Simulation summary

orthorhombic TiGe (titanium germanide) in #62 | r2SCAN | lowest plasma frequency of any direction: 1.98 eV | highest plasma frequency of any direction: 2.06 eV | plasma frequency along a: 1.98 eV | plasma frequency along b: 2.01 eV | plasma frequency along c: 2.06 eV | root-mean-square Fermi velocity: 3.53 10⁵ m/s
monoclinic Al1 B1 Ba1 O4 in #8, (1 1 0) facet | r2SCAN (remark: may be polar) | surface energy: 1.1 J/m2
monoclinic C4 Hf8 N3 in #12, (0 1 0) facet | RPBE (remark: on the Hf2CN side of (010), O next to Hf, H to C) | energy of H2O's fragments side by side in RPBE: -1.38 eV
alpha-mercuric sulfide, Cu at the Hg position (Cu_Hg) | r2SCAN+rVV10, against HSE06's band edges | defect's donor level, below the conduction-band bottom: 2.05 eV | defect's acceptor level, above the valence-band top: 1.09 eV | defect's deepest level, from the nearer band edge: 1.09 eV
orthorhombic Ca7 Ge3 O2 in #65, (0 1 0) facet | r2SCAN | adsorption energy of whole NH3 in r2SCAN: -0.79 eV
Sc5SiSe4 in I4/m | r2SCAN | calculated band gap: 0.0 eV
tetragonal ordered AgIn0.5Ga0.5S2 in #82 | HSE06 | calculated least direct gap: 1.86 eV | calculated band gap with spin-orbit coupling: 1.85 eV
Ba8Ta7MoO16N8 in P4mm | r2SCAN | shear modulus: 85 GPa | Young's modulus: 209 GPa
monoclinic N1 O28 Si7 Y8 in #8 | r2SCAN0 | calculated band gap: 4.8 eV
Cd16Zn16Se31S in Imm2 | HSEsol | volume: 25 Å³/atom
Cu2ZnSnTe2Se2 in C2 | the study of doping limits (r2SCAN+rVV10, against HSE06's band edges) | n-type doping limit below the conduction-band bottom: 0.37 eV | p-type doping limit above the valence-band top: -0.15 eV
tetragonal Ga1 K1 O6 Si2 in #88 | HSE06 | calculated band gap: 6.3 eV
cubic ordered V3Ge0.5Si0.5 in #200 | RPA on RPBE's orbitals, for PBEsol's lowest face | surface energy by the RPA: 2.57 J/m²
rhombohedral Mn3WO6 (manganese tungsten oxide) in #148 | HSE06 | calculated least direct gap: 2.75 eV | calculated band gap with spin-orbit coupling: 2.67 eV
hexagonal TlMo3Se3 (thallium molybdenum selenide) in #176, (21-30) facet | r2SCAN | surface energy: 0.2 J/m2
orthorhombic Ag2 Ge1 S3 in #36, (0 1 0) facet | r2SCAN+rVV10 | surface energy: 0.4 J/m2